Simulation summary

compound; space group; case; theory; remark; result; measured
tetragonal Ni₃CuAl₂; P4/mmm, #123; neutral nickel vacancy (next to 8 Al and 6 Ni), 24-atom cell; LAK; doubtful: the average over energy may be far from the value at the Fermi level itself, and can even change the other way; near-Fermi-level density of states (DOS, window half-width ≈ 0.4 eV) 0.446 states/eV per atom; -
cubic TaRuCoAl; F4̄3m, #216; gallium incorporated on the aluminum sublattice, 1 in 8; r2SCAN+rVV10; -; substitution energy 0.57 eV; -
tetragonal Ni₅Ga₂Sb(100) surface; I4/mmm, #139; 7.5 Å film; r2SCAN+rVV10; doubtful: the average over energy may be far from the value at the Fermi level itself, and can even change the other way; near-Fermi-level density of states (DOS, window half-width ≈ 0.2 eV) 0.593 states/eV per atom; -
orthorhombic LaPd₄Al; Cmmm, #65; -; rev-vdW-DF2; -; near-Fermi-level density of states (DOS, window half-width ≈ 0.4 eV) 0.361 states/eV per atom; -
monoclinic HfTaTi₂Se₈; Cm, #8; -; r2SCAN+D3(BJ); -; average layer-to-layer distance 6.147 Å; -
trigonal Ca₂Ni₃CuSi₂; P3m1, #156; neutral nitrogen interstitial, 32-atom cell, from the pure elements; PBEsol; doubtful; E_f -0.11 eV; -
orthorhombic ordered GaAs₀.₅Sb₀.₅; Pmn2₁, #31; aluminum incorporated on the gallium sublattice (site 3 of 4), 1 in 16; r2SCANh+SOC; -; "calculated largest gap near EF 0.763 eV; calculated electronic gap between occupied and empty levels 0.763 eV"; undoped GaAs0.5Sb0.5 (alloy, F-43m): band gap 0.81 eV
YGaN2; P3m1; (11-20) surface, 5.3 Å film; rSCAN; doubtful: it includes the strain energy of another functional's geometry; surface energy 1.07 J/m^2; -
tetragonal K₂MnI₂Cl₄; I4/mmm, #139; -; PBEsol; doubtful: the cell and its end members may not have kept one structure; alloy formation enthalpy from the Fm3̄m parent compounds K₂MnCl₆ and K₂MnI₆ 14.66 meV atom⁻¹; -
monoclinic NbAsTe; C2/m, #12; tungsten incorporated on the niobium sublattice, 1 in 10; HSE06; -; near-Fermi-level density of states (DOS, window half-width ≈ 0.4 eV) 0.446 states/eV per atom; -
monoclinic Zr₃TiMoC₅; Cm, #8; neutral titanium-on-zirconium antisite (site 3 of 3), 30-atom cell; TASK; doubtful: the cells may differ in a second way, such as a distortion that only some of them made, so their differences needn't come from the stated change; near-Fermi-level density of states (DOS, window half-width ≈ 0.4 eV) 0.178 states/eV per atom; -
tetragonal Ta₃WMo₂; P4/mmm, #123; -; HSE06; -; calculated band gap Eg 0.00 eV; -
monoclinic YClBr₂; C2/m, #12; -; rVV10; -; bulk modulus B 12 GPa; -
La6Sn3O2; I4/mmm; (101) surface, 14.3 Å film; PBEsol; -; surface energy 0.82 J/m^2; -
trigonal Sn₃GeSi₈; P3m1, #156; phosphorus incorporated on the silicon sublattice (site 6 of 8), 1 in 24; SCAN+rVV10; doubtful; "total magnetic moment per cell 0.333 Bohr magnetons; maximum atom-resolved spin moment 0.010 Bohr magnetons"; -
Ti3Pt; Pm-3n; -; r²SCAN; -; near-Fermi-level density of states (DOS, window half-width ≈ 0.4 eV) 1.171 states/eV per atom; -
hexagonal Sc₆PtSe₂; P6̄2m, #189; -; PBEsol; -; "near-Fermi-level density of states (DOS, window half-width ≈ 0.4 eV) 1.064 states/eV per atom; shear modulus (VRH average) 38.43 GPa; E_VRH 100.6 GPa; C11 129.3 GPa; C12 80.35 GPa; C13 61.55 GPa"; -
orthorhombic Mn₅Fe; Cmmm, #65; -; PBEsol; doubtful; "near-Fermi-level density of states (DOS, window half-width ≈ 0.2 eV) 1.169 states/eV per atom; electron spin polarization in an energy window around EF -5.36 %; shear modulus (VRH average) 128.2 GPa; E_VRH 316.9 GPa; maximum atom-resolved spin moment 1.503 Bohr magnetons; νH 0.236"; -
γ-indium monoselenide; R3m, #160; freestanding sheet, 2 layers; SCAN+rVV10; -; ionization potential 5.88 eV; -
orthorhombic TaW₃S₄Se₄; Pmm2, #25; antimony incorporated on the selenium sublattice (next to 3 W), 1 in 8; MS1; doubtful: it includes the strain energy of another functional's geometry; substitution energy 2.17 eV; -
orthorhombic TiNb₂V₂B₆; Cmmm, #65; -; HSE06; -; near-Fermi-level density of states (DOS, window half-width ≈ 0.4 eV) 0.188 states/eV per atom; -
orthorhombic NbTaW₇; Fmm2, #42; -; WC; doubtful: it includes the strain energy of another functional's geometry; alloy formation enthalpy from the I4/mmm parent compounds NbW₈ and NbTa₈ -35.29 meV atom⁻¹; -
RuB; P-6m2; Bi substituting for Ru, 1 in 18; PBEsol; -; near-Fermi-level density of states (DOS, window half-width ≈ 0.4 eV) 0.335 states/eV per atom; -
cubic PdGeTe; P2₁3, #198; neutral germanium-on-tellurium antisite, 24-atom cell, from the pure elements; r²SCAN; -; E_f 0.96 eV; -